First-principles data

formula	space group	case	functional	remark	result	observed
beta-Ag₂Te	-	-	r2SCAN+rVV10	-	shear modulus 17 GPa; Young's modulus 47 GPa	-
Ba3BiN	P63/mmc	-	strained cells' stresses (r2SCAN)	-	longitudinal modulus, as AMSET was given it 46 GPa	-
MoNb₃	Fm3̄m, no. 225	-	G0W0@r2SCAN	-	lifetime of electrons at 2 eV by G0W0 10.6 fs; inelastic mean free path of electrons at 2 eV by G0W0 6.4 nm; inelastic mean free path of electrons at 5 eV by G0W0 0.9 nm; lifetime of holes at 2 eV by G0W0 4.1 fs; inelastic mean free path of holes at 2 eV by G0W0 1.4 nm	-
PPbSc₂	R3̄m, no. 166	-	r²SCAN	-	density 6.12 g/cm³; energy above competing phases -7 meV/atom; cohesive energy 4.69 eV/atom; states at Fermi level 0.36 per eV per atom	-
CoNiU	Imma, no. 74	-	r²SCAN	-	volume 14 Å³/atom	-
Sc3P2	Pnma	-	r²SCAN	-	density 3.46 g/cm³; energy above competing phases -24 meV/atom; cohesive energy 5.20 eV/atom; states at Fermi level 0.51 per eV per atom	-
CuPt-ordered GaAlAs2	R3m	-	r²SCAN	-	bulk modulus 74 GPa	-
MnV2O5	Cmcm	-	Meep, on r2SCAN with the gap of HSE06	-	wire-grid extinction ratio at 248 nm 11.7 dB; wire-grid transmittance at 248 nm 66 %	-
As₄CdGeIn₂	I4̄2m, no. 121	-	r2SCAN+rVV10	-	energy of formation -0.2 eV/atom	-
Ag₃Cu₃P₂S₈	P1, no. 1	temperature: 300	HSE06	-	lattice thermal conductivity along c at 300 K by the Boltzmann equation in HSE06 0.74 W/(m K)	-
AsBrSr₂ (0001)	R3̄m, no. 166	-	r2SCAN+rVV10	-	ionization energy 4.3 eV	-
Mg₃₀MnO₃₂Zn	P4/mmm, no. 123	-	Boltzmann equation in r2SCAN+U	without scattering by spins	ratio of the best direction's lattice thermal conductivity to the worst's at 300 K by the Boltzmann equation in r2SCAN+U 1.05; lattice thermal conductivity in r2SCAN+U at 300 K in the worst direction 26.7 W/(m K); mean lattice thermal conductivity at 300 K by the Boltzmann equation in r2SCAN+U 27.59 W/(m K)	-
HfN₂Y	R3̄m, no. 166	-	r²SCAN	-	root-mean-square Fermi velocity 9.72 10⁵ m/s; plasma frequency along a 6.13 eV; plasma frequency along b 6.13 eV; plasma frequency along c 6.84 eV	-
As₂CaMg₂	P3̄m1, no. 164	-	r²SCAN	-	electrons' distance to the next band at their edge 2.06 eV; holes' least distance to the next band, among the states near their edge 0.06 eV; hole mass in the lightest direction 0.20 mₑ; hole mass in the heaviest direction 1.04 mₑ; distance from the holes' edge to the other spin's 0.00 eV; holes' distance to the next band at their edge 0.14 eV	-
As₂BeGe	I4̄2d, no. 122	-	r2SCAN, static, by perturbation theory	-	largest static d for like polarisations 59.30 pm/V; powder-averaged static d 43.40 pm/V	-
Ba₂FeO₄ (011)	P2₁/c, no. 14	-	r²SCAN	-	surface energy 0.7 J/m2	-
HfMoAl	Amm2	(111) surface	r²SCAN	-	surface energy 2.3 J/m2	-
CdGeO₃	C2/c, no. 15	-	r2SCAN+rVV10	-	density 6.03 g/cm³; energy above competing phases 14 meV/atom; cohesive energy 4.47 eV/atom	density = 5.7 g/cm³ (diopside type, direct density measurement)
HgTe₂Y₃	Immm, no. 71	-	linear response in r2SCAN	-	electron-phonon coupling λ 0.25	-
Au₄Pa₃Zn₂ (100)	C2/m, no. 12	-	r2SCAN+rVV10	-	surface energy 1.7 J/m2	-
GeSc₄Te₃	R3̄m, no. 166	-	r2SCAN+rVV10	-	net moment 0.0 μB/atom	-
Ta2Co	I4/mcm	(310) surface, no spin	r²SCAN	-	work function 4.3 eV	-
S₆Ta₃Te₂W	Imm2, no. 44	-	r2SCAN, from the Fermi surface	-	mean plasma frequency 2.15 eV	-
Al₇BN₈	Cm, no. 8	-	r2SCAN, of the electrons alone, at long wavelengths	-	birefringence 0.037; refractive index 2.084	-